Simulation summary

formula	space group	case	method	remark	result
Pb0.242Hg0.758Te	F-43m	substitutionally disordered alloy	r2SCAN+rVV10	The cell didn't keep the structure that is given, since its atoms moved up to 2.1 Å from their sites, the atoms of one kind of site moved 0.51 Å together and it was strained by 8%, so its values are those of a distorted form; The semilocal gap was 0.20 eV narrower at other k-points than at the end members' valleys, so the gap is too wide by about that	average Hg–Te bond length 2.90 Å; average Pb–Te bond length 3.17 Å
Sb0.533Al3.467C3	R-3m	substitutionally disordered alloy	r²SCAN	The cell didn't keep the structure that is given, since its atoms moved up to 1.2 Å from their sites, so its values are those of a distorted form	average Al–C bond length 2.09 Å; average Sb–C bond length 2.43 Å
Sn0.067Zn0.933S	F-43m	substitutionally disordered alloy	r²SCAN	The cell didn't keep the structure that is given, since its atoms moved up to 1.4 Å from their sites and the atoms of one kind of site moved 0.31 Å together, so its values are those of a distorted form	average Zn–S bond length 2.34 Å; average Sn–S bond length 2.74 Å
V0.375In0.625N	P6_3mc	substitutionally disordered alloy	r²SCAN	The cell didn't keep the structure that is given, since its atoms moved up to 0.9 Å from their sites, so its values are those of a distorted form	average In–N bond length 2.21 Å; average V–N bond length 1.95 Å